We ran PBEsol on the P42/nmc tetragonal modification of HfO2 (clamped to the polar phase's (001) plane at -2% biaxial strain, in its own lowest orientation) (remark: the same calculation in r2SCAN+rVV10 missed its lab check; functionals disagree widely) and found that its mean static relative permittivity at constant strain is 79.5, its total (electronic + ionic) out-of-plane dielectric constant at fixed strain, with the fourfold axis normal to the film is 17.6, its lowest eigenvalue of the clamped static dielectric tensor is 17.6, its intermediate principal static dielectric constant (strain-clamped) is 85.0 and its maximum principal static dielectric constant, strain-clamped is 136.0.

We ran PBEsol on rutile TiO2 ((100) film strained 50% of the way to the lattice of SnO2, space group Pnn2, the ideal rutile cell's axes, single domain at 0 K and fixed strain) (remark: the same calculation in r2SCAN+rVV10 missed its lab check; the cell is polar, so this may be a frozen ferroelectric's response; undoped rutile TiO2 comes out much too soft) and found that its mean static relative permittivity is 82.3, its total (electronic + ionic) out-of-plane dielectric constant is 81.8, its εa(0) is 81.8, its total (electronic + ionic) dielectric constant along b is 109 and its c-axis static dielectric constant is 56.4.

We ran PBEsol on CaTiO3 in its perovskite form ((111) film at 0% biaxial strain, space group Pmn21, pseudocubic axes a ≤ b ≤ c, single domain at 0 K and fixed strain) (remark: the same calculation in r2SCAN+rVV10 missed its lab check; functionals disagree over twofold along one direction; functionals disagree on whether it's polar; the cell is polar, so this may be a frozen ferroelectric's response; r2SCAN+rVV10 overestimates undoped CaTiO3's permittivity) and found that its mean static relative permittivity is 290, its total (electronic + ionic) out-of-plane dielectric constant is 281, its εa(0) is 257, its total (electronic + ionic) dielectric constant along b is 306 and its c-axis static dielectric constant is 306.

We ran LDA on perovskite SrTiO3:Ba (3 Ba_Sr per 4 f.u.) (lowest arrangement found, (001) film clamped to the lattice of SrVO3, space group P4mm, pseudocubic axes a ≤ b, single domain at 0 K and fixed strain) (remark: the same calculation in r2SCAN+rVV10 missed its lab check; functionals give different forms of the perovskite cell; for one orientation of the dopants; the cell is polar, so this may be a frozen ferroelectric's response; omits the quantum motion that keeps real SrTiO3 non-polar) and found that its mean static relative permittivity is 39.3, its total (electronic + ionic) out-of-plane dielectric constant is 20.9, its εa(0) is 48.6, its total (electronic + ionic) dielectric constant along b is 48.6 and its c-axis static dielectric constant is 20.9.

When Sc-doped m-Hf0.5Zr0.5O2 (P21/c), 12.5 cat% Sc, with 3.12% compensating O vacancies (clamped to the polar phase's (001) plane at 0% biaxial strain, in its own lowest orientation, one quasi-random Hf14Zr14Sc4O62 cell) is calculated with LDA (remark: not checked against measurements), the mean static relative permittivity at constant strain is 17.5, the static κ normal to the film at fixed strain, long axis out-of-plane, 2-fold axis in-plane is 15.4, the average high-frequency dielectric constant ε∞ is 5.05, the lowest eigenvalue of the clamped static dielectric tensor is 15.1, the intermediate principal static dielectric constant (strain-clamped) is 18.5 and the maximum principal static dielectric constant, strain-clamped is 19.0.

When P42/nmc-phase HfO2 whose cation sites are 3.12% Ba and whose O sites are 1.56% vacant, the vacancies compensating the dopant (clamped to the polar phase's (111) plane at +3% biaxial strain, in its own lowest orientation, one quasi-random Hf31BaO63 cell) is calculated with r²SCAN (remark: the same calculation in r2SCAN+rVV10 missed its lab check; the tetragonal cell is distorted, and is tetragonal only on average), the mean static relative permittivity at constant strain is 24.7, the static permittivity normal to the film at fixed strain, with its fourfold axis at about 55° to the film's normal is 23.0, the lowest eigenvalue of the clamped static dielectric tensor is 19.0, the intermediate principal static dielectric constant (strain-clamped) is 27.3 and the maximum principal static dielectric constant, strain-clamped is 27.9.

When polar orthorhombic (Pca21) HfO2 with La on 12.5% of the cation sites and Ta on 12.5% of the cation sites (stress-free, one quasi-random Hf24La4Ta4O64 cell) is calculated with r²SCAN+rVV10 (remark: the polar phase is strongly distorted), the mean static relative permittivity at constant strain is 31.5, the εa at fixed strain (static, long axis) is 21.2, the static dielectric constant along b at fixed strain is 31.5 and the static dielectric tensor component ε33 at fixed strain, with 3 along the polar axis c is 41.9.

We ran HSE06 on polar orthorhombic (Pca21) Hf0.5Zr0.5O2 with Al on 6.25% of the cation sites, compensating vacancies on 1.56% of the O sites and uncompensated vacancies on 1.56% of the O sites (stress-free, one quasi-random Hf15Zr15Al2O62 cell) (remark: not checked against measurements) and found that its mean static relative permittivity at constant strain is 23.7, its average high-frequency dielectric constant ε∞ is 4.62, its εa at fixed strain (static, long axis) is 20.0, its static dielectric constant along b at fixed strain is 24.8 and its static dielectric tensor component ε33 at fixed strain, with 3 along the polar axis c is 26.2.

When the tetragonal P42/nmc phase of HfO2 with Y on 6.25% of the cation sublattice, 1.56% of O sites vacant for charge compensation and a further 3.12% vacant without compensation (stress-free, one quasi-random Hf30Y2O61 cell) is calculated with PBEsol (remark: the same calculation in r2SCAN+rVV10 missed its lab check; the cell is held, and may deform if free; functionals disagree widely), the mean static relative permittivity at constant strain is 45.3, the lowest eigenvalue of the clamped static dielectric tensor is 22.7, the intermediate principal static dielectric constant (strain-clamped) is 44.8 and the maximum principal static dielectric constant, strain-clamped is 68.3.

When polar orthorhombic (Pca21) HfO2 with La on 12.5% of the cation sites and W on 6.25% of the cation sites (stress-free, one quasi-random Hf26La4W2O64 cell) is calculated with r²SCAN+rVV10, the mean static relative permittivity at constant strain is 25.3, the εa at fixed strain (static, long axis) is 20.7, the static dielectric constant along b at fixed strain is 29.1 and the static dielectric tensor component ε33 at fixed strain, with 3 along the polar axis c is 26.2.

We ran r²SCAN+rVV10 on P21/c HfO2 with 6.25% of the cations replaced by Si (clamped to the polar phase's (001) plane at -2% biaxial strain, in its own lowest orientation, one quasi-random Hf30Si2O64 cell) (remark: not checked against measurements) and found that its mean static relative permittivity at constant strain is 17.8, its static κ normal to the film at fixed strain, long axis out-of-plane, 2-fold axis in-plane is 15.2, its average high-frequency dielectric constant ε∞ is 4.55, its lowest eigenvalue of the clamped static dielectric tensor is 15.2, its intermediate principal static dielectric constant (strain-clamped) is 18.8 and its maximum principal static dielectric constant, strain-clamped is 19.4.

When rutile TiO2 with 2 Sc for Ti and 2 F for O in 8 formula units (lowest arrangement found, stress-free, space group P1, the ideal rutile cell's axes a ≤ b, single domain at 0 K and fixed strain) is calculated with r²SCAN+rVV10 with PBEsol's Born charges and ε∞ (remark: this method missed its lab check; the cell is polar, so this may be a frozen ferroelectric's response; undoped rutile TiO2 comes out much too soft), the mean static relative permittivity is 63.5, the εa(0) is 72.7, the total (electronic + ionic) dielectric constant along b is 71.3 and the c-axis static dielectric constant is 46.4.

When polar Pca2₁ ZrO2 containing La on 6.25% of cation sites together with compensating O-site vacancies on 1.56% of O sites ((001) film at +1% biaxial strain, one quasi-random Zr30La2O63 cell) is calculated with PBEsol (remark: not checked against measurements), the mean static relative permittivity at constant strain is 28.7, the out-of-plane static dielectric constant at fixed strain is 30.5, the average high-frequency dielectric constant ε∞ is 5.46, the εa at fixed strain (static, long axis) is 24.3, the static dielectric constant along b at fixed strain is 31.2 and the static dielectric tensor component ε33 at fixed strain, with 3 along the polar axis c is 30.5.

We ran r²SCAN+rVV10 with PBEsol's Born charges and ε∞ on anatase TiO2 with 1 Mg for Ti and 2 Ta for Ti in 16 formula units (lowest arrangement found, stress-free, space group P-4m2, the ideal anatase cell's axes a ≤ b, single domain at 0 K and fixed strain) (remark: this method missed its lab check) and found that its mean static relative permittivity is 44.7, its εa(0) is 55.4, its total (electronic + ionic) dielectric constant along b is 55.4 and its c-axis static dielectric constant is 23.2.

We ran r²SCAN+rVV10 with PBEsol's Born charges and ε∞ on CaZrO3 in its perovskite form ((001) film at -1% biaxial strain, space group P21/m, pseudocubic axes a ≤ b, single domain at 0 K and fixed strain) (remark: not checked against measurements) and found that its mean static relative permittivity is 33.5, its total (electronic + ionic) out-of-plane dielectric constant is 31.5, its εa(0) is 25.2, its total (electronic + ionic) dielectric constant along b is 43.7 and its c-axis static dielectric constant is 31.5.

We ran LDA on a rutile TiO2 supercell (12 formula units) containing 1 oxygen vacancy and 2 Al substituting for Ti (lowest arrangement found, stress-free, space group Pm, the ideal rutile cell's axes a ≤ b, single domain at 0 K and fixed strain) (remark: the same calculation in r2SCAN+rVV10 missed its lab check; a very soft mode makes the permittivity uncertain along one axis; the cell is polar, so this may be a frozen ferroelectric's response; undoped rutile TiO2 comes out much too soft) and found that its mean static relative permittivity is 194, its εa(0) is 72.8, its total (electronic + ionic) dielectric constant along b is 72.8 and its c-axis static dielectric constant is 437.

We ran r²SCAN+rVV10 on monoclinic (P21/c) ZrO2 with Al on 6.25% of the cation sites and compensating vacancies on 1.56% of the O sites (clamped to the polar phase's (001) plane at +1% biaxial strain, in its own lowest orientation, one quasi-random Zr30Al2O63 cell) (remark: not checked against measurements) and found that its mean static relative permittivity at constant strain is 18.8, its εr,⊥ (static, clamped), long axis and twofold axis in the film's plane is 21.6, its average high-frequency dielectric constant ε∞ is 4.74, its lowest eigenvalue of the clamped static dielectric tensor is 15.8, its intermediate principal static dielectric constant (strain-clamped) is 18.8 and its maximum principal static dielectric constant, strain-clamped is 21.8.

We ran LDA on polar Pca2₁ ZrO2 containing In on 6.25% of cation sites together with compensating O-site vacancies on 1.56% of O sites ((001) film at +2% biaxial strain, one quasi-random Zr30In2O63 cell) (remark: not checked against measurements) and found that its mean static relative permittivity at constant strain is 26.2, its out-of-plane static dielectric constant at fixed strain is 27.5, its average high-frequency dielectric constant ε∞ is 5.44, its εa at fixed strain (static, long axis) is 22.1, its static dielectric constant along b at fixed strain is 29.0 and its static dielectric tensor component ε33 at fixed strain, with 3 along the polar axis c is 27.5.

We ran r²SCAN+rVV10 on polar Pca2₁ ZrO2 containing K on 6.25% of cation sites together with compensating O-site vacancies on 4.69% of O sites (stress-free, one quasi-random Zr30K2O61 cell) (remark: a more distorted form of the stress-free polar phase is lower) and found that its mean static relative permittivity at constant strain is 24.3, its εa at fixed strain (static, long axis) is 21.5, its static dielectric constant along b at fixed strain is 24.8 and its static dielectric tensor component ε33 at fixed strain, with 3 along the polar axis c is 26.5.

When tetragonal (P42/nmc) Hf0.5Zr0.5O2 co-doped with Gd on 12.5% and Ge on 6.25% of the cation sites, with compensating vacancies on 3.12% of the O sites (stress-free, one quasi-random Hf13Zr13Gd4Ge2O62 cell) is calculated with r²SCAN+rVV10 (remark: this method missed its lab check; the tetragonal cell is distorted, and is tetragonal only on average), the mean static relative permittivity at constant strain is 35.2, the lowest eigenvalue of the clamped static dielectric tensor is 31.6, the intermediate principal static dielectric constant (strain-clamped) is 33.5 and the maximum principal static dielectric constant, strain-clamped is 40.5.

We ran LDA on P42/nmc-phase ZrO2 whose cation sites are 6.25% Sc and whose O sites are 1.56% vacant, the vacancies compensating the dopant (clamped to the polar phase's (001) plane at 0% biaxial strain, in its own lowest orientation, one quasi-random Zr30Sc2O63 cell) (remark: the same calculation in r2SCAN+rVV10 missed its lab check) and found that its mean static relative permittivity at constant strain is 43.0, its out-of-plane static dielectric constant (constant strain, c axis in plane) is 53.4, its lowest eigenvalue of the clamped static dielectric tensor is 20.6, its intermediate principal static dielectric constant (strain-clamped) is 51.9 and its maximum principal static dielectric constant, strain-clamped is 56.4.

When Mg-doped m-HfO2 (P21/c), 3.12 cat% Mg, with 1.56% compensating O vacancies (clamped to the polar phase's (111) plane at +2% biaxial strain, in its own lowest orientation, one quasi-random Hf31MgO63 cell) is calculated with r²SCAN (remark: not checked against measurements), the mean static relative permittivity at constant strain is 18.4, the static permittivity normal to the film at fixed strain, with its long axis at about 55° to the film's normal, its twofold axis at about 55° to the film's normal and the normal within its obtuse angle is 19.5, the average high-frequency dielectric constant ε∞ is 4.61, the lowest eigenvalue of the clamped static dielectric tensor is 15.3, the intermediate principal static dielectric constant (strain-clamped) is 19.7 and the maximum principal static dielectric constant, strain-clamped is 20.2.

When lutetium and tantalum co-doped tetragonal-phase Hf0.5Zr0.5O2 (P42/nmc), at 6.25% and 6.25% of cation sites, respectively (stress-free, one quasi-random Hf14Zr14Lu2Ta2O64 cell) is calculated with PBEsol (remark: the same calculation in r2SCAN+rVV10 missed its lab check; linear only in small fields), the mean static relative permittivity at constant strain is 68.9, the lowest eigenvalue of the clamped static dielectric tensor is 21.1, the intermediate principal static dielectric constant (strain-clamped) is 77.2 and the maximum principal static dielectric constant, strain-clamped is 108.3.

We ran r²SCAN+rVV10 with PBEsol's Born charges and ε∞ on Al-doped anatase TiO2 with 1 Al on the Ti sublattice and 1 H at interstitial sites per 8 f.u. (lowest arrangement found, stress-free, space group P1, the ideal anatase cell's axes a ≤ b, single domain at 0 K and fixed strain) (remark: this method missed its lab check) and found that its mean static relative permittivity is 39.9, its εa(0) is 45.8, its total (electronic + ionic) dielectric constant along b is 50.4 and its c-axis static dielectric constant is 23.6.

We ran r²SCAN+rVV10 on N-substituted m-phase ZrO2 (P21/c) with an anion-site N fraction of 3.12% and a compensating O-vacancy fraction of 1.56% (clamped to the polar phase's (111) plane at +2% biaxial strain, in its own lowest orientation, Zr32O61N2 cell) (remark: not checked against measurements) and found that its mean static relative permittivity at constant strain is 21.2, its static permittivity normal to the film at fixed strain, with its long axis at about 55° to the film's normal, its twofold axis at about 55° to the film's normal and the normal within its obtuse angle is 21.6, its average high-frequency dielectric constant ε∞ is 5.11, its lowest eigenvalue of the clamped static dielectric tensor is 18.4, its intermediate principal static dielectric constant (strain-clamped) is 22.1 and its maximum principal static dielectric constant, strain-clamped is 23.0.

When tetragonal (P42/nmc) ZrO2 with Gd on 12.5% of the cation sites, Ti on 6.25% of the cation sites and compensating vacancies on 3.12% of the O sites (stress-free, one quasi-random Zr26Gd4Ti2O62 cell) is calculated with r²SCAN+rVV10 (remark: this method missed its lab check; the tetragonal cell is distorted, and is tetragonal only on average; the cell is held, and may deform if free), the mean static relative permittivity at constant strain is 34.5, the lowest eigenvalue of the clamped static dielectric tensor is 28.1, the intermediate principal static dielectric constant (strain-clamped) is 36.1 and the maximum principal static dielectric constant, strain-clamped is 39.3.

When polar Pca2₁ Hf0.5Zr0.5O2 containing Sm on 6.25% of cation sites together with compensating O-site vacancies on 1.56% of O sites (stress-free, one quasi-random Hf15Zr15Sm2O63 cell) is calculated with HSE06, the mean static relative permittivity at constant strain is 23.1, the εa at fixed strain (static, long axis) is 20.0, the static dielectric constant along b at fixed strain is 24.4 and the static dielectric tensor component ε33 at fixed strain, with 3 along the polar axis c is 25.1.

When P21/c HfO2 with 12.5% of the cations replaced by Si (stress-free, one quasi-random Hf28Si4O64 cell) is calculated with HSE06 (remark: the monoclinic phase is strongly distorted), the mean static relative permittivity at constant strain is 19.4, the lowest eigenvalue of the clamped static dielectric tensor is 15.1, the intermediate principal static dielectric constant (strain-clamped) is 19.6 and the maximum principal static dielectric constant, strain-clamped is 23.4.

When monoclinic (P21/c) Hf0.75Zr0.25O2 with Sr on 3.12% of the cation sites and compensating vacancies on 1.56% of the O sites (stress-free, one quasi-random Hf23Zr8SrO63 cell) is calculated with r²SCAN+rVV10, the mean static relative permittivity at constant strain is 18.0, the lowest eigenvalue of the clamped static dielectric tensor is 15.0, the intermediate principal static dielectric constant (strain-clamped) is 18.9 and the maximum principal static dielectric constant, strain-clamped is 20.2.

When monoclinic (P21/c) HfO2 with Lu on 12.5% of the cation sites and Nb on 12.5% of the cation sites (stress-free, one quasi-random Hf24Lu4Nb4O64 cell) is calculated with LDA, the mean static relative permittivity at constant strain is 18.9, the lowest eigenvalue of the clamped static dielectric tensor is 15.2, the intermediate principal static dielectric constant (strain-clamped) is 19.7 and the maximum principal static dielectric constant, strain-clamped is 21.8.

When monoclinic (P21/c) HfO2 with Lu on 3.12% of the cation sites and Nb on 3.12% of the cation sites (stress-free, one quasi-random Hf30LuNbO64 cell) is calculated with r²SCAN+rVV10, the mean static relative permittivity at constant strain is 17.7, the lowest eigenvalue of the clamped static dielectric tensor is 14.4, the intermediate principal static dielectric constant (strain-clamped) is 18.5 and the maximum principal static dielectric constant, strain-clamped is 20.2.

We ran r²SCAN+rVV10 on monoclinic HfO2 (P21/c) with uncompensated O vacancies on 3.12% of O sites (clamped to the polar phase's (111) plane at -2% biaxial strain, in its own lowest orientation, Hf32O62 cell) (remark: not checked against measurements; the monoclinic phase is strongly distorted) and found that its mean static relative permittivity at constant strain is 21.1, its static permittivity normal to the film at fixed strain, with its long axis at about 55° to the film's normal, its twofold axis at about 55° to the film's normal and the normal within its acute angle is 19.1, its average high-frequency dielectric constant ε∞ is 4.96, its lowest eigenvalue of the clamped static dielectric tensor is 15.0, its intermediate principal static dielectric constant (strain-clamped) is 20.2 and its maximum principal static dielectric constant, strain-clamped is 28.1.